Computed values

We ran r2SCAN+rVV10 on monoclinic Cl4Cs2O2Pu (C2/m, No. 12) and found that its computed energy gap is 1.29 eV.
When monoclinic AsBa4Br2Sb (P2/m, No. 10) is calculated with DFT-HSE06, the computed energy gap is 1.44 eV.
When monoclinic P2Se6Zn2 (C2/m, No. 12) is calculated with DFT-HSE06, the computed energy gap is 2.17 eV.
When Cs2Pd(CO3)2 (C2/m) is calculated with DFT-HSE06, the computed energy gap is 2.75 eV.
We ran r2SCAN+U on tetragonal Cr2O8PaTi (I-4m2, No. 119) and found that its computed energy gap is 1.03 eV.
When rhombohedral I2Pb2Po (R-3m, No. 166) is calculated with DFT-HSE06, the computed energy gap is 1.71 eV.
We ran DFT-HSE06 on tetragonal SScTi (P4/nmm, No. 129) and found that its computed energy gap is 0.00 eV.
When Ti4RuCu (P4/mmm) is calculated with DFT-r2SCAN, the computed energy gap is 0.00 eV.
When rhombohedral Cu2SiZn (R-3m, No. 166) is calculated with DFT-r2SCAN, the computed energy gap is 0.00 eV.
When monoclinic CdCl5FeTl (C2/c, No. 15) is calculated with DFT-HSE06, the computed energy gap is 3.65 eV.
We ran DFT-r2SCAN on ScPd5Ag2 (I4/mmm) and found that its computed energy gap is 0.00 eV.
We ran DFT-r2SCAN on trigonal Ga2Ru3Sc (P-3m1, No. 164) and found that its computed energy gap is 0.00 eV.
When monoclinic BrClHRb (Cm, No. 8) is calculated with DFT-HSE06, the computed energy gap is 5.89 eV.
When monoclinic Al3LaZn2 (C2/m, No. 12) is calculated with DFT-r2SCAN, the computed energy gap is 0.00 eV.
We ran DFT-HSE06 on monoclinic CaCl5CoRb (C2/c, No. 15) and found that its computed energy gap is 4.77 eV.
We ran DFT-HSE06 on FeGa2S4 (I-42m) and found that its computed energy gap is 2.73 eV.
When hexagonal Sb2TiZr6 (P-62m, No. 189) is calculated with DFT-r2SCAN, the computed energy gap is 0.00 eV.
When rhombohedral N2NaPa (R-3m, No. 166) is calculated with DFT-HSE06, the computed energy gap is 3.50 eV.
We ran DFT-HSE06 on LiOsO4 (P2/c) and found that its computed energy gap is 0.00 eV.
When triclinic CuO3Ti (P-1, No. 2) is calculated with DFT-HSE06, the computed energy gap is 3.39 eV.
When Y3Ru3Ga8 (Immm) is calculated with DFT-r2SCAN, the computed energy gap is 0.00 eV.
When orthorhombic Ca2Se3Y (Immm, No. 71) is calculated with r2SCAN+rVV10, the computed energy gap is 0.00 eV.
When monoclinic AgCm2Cl8 (C2/m, No. 12) is calculated with DFT-HSE06, the computed energy gap is 1.23 eV.
When tetragonal Br2EuNiO2Sr (I4mm, No. 107) is calculated with DFT-HSE06, the computed energy gap is 1.55 eV.
We ran GW (G₀W₀@r2SCAN) on hexagonal O3SrTi (P6_3/mmc, No. 194) and found that its computed energy gap is 3.67 eV. As measured, O3SrTi (perovskite) has a band gap of 3.2 eV (indirect, approximate).
We ran DFT-HSE06 on rhombohedral Bi2CaO6Sn (R3, No. 146) and found that its computed energy gap is 4.23 eV.
We ran DFT-HSE06 on monoclinic KLu5Se8 (C2/m, No. 12) and found that its computed energy gap is 2.35 eV.
We ran DFT-HSE06 on inverse Heusler Fe2NiSi and found that its computed energy gap is 0.00 eV.
When tetragonal BrCrO3Sr2 (P4/nmm, No. 129) is calculated with DFT-HSE06, the computed energy gap is 3.74 eV.
We ran DFT-HSE06 on monoclinic PrRb3Se6Sm2 (C2/m, No. 12) (remark: 4f levels left out) and found that its computed energy gap is 2.65 eV.
We ran DFT-HSE06 on trigonal F6RbRhTl (P312, No. 149) and found that its computed energy gap is 0.81 eV.
When hexagonal PPdSm (P6_3/mmc, No. 194) is calculated with DFT-HSE06 (remark: 4f levels left out), the computed energy gap is 0.00 eV.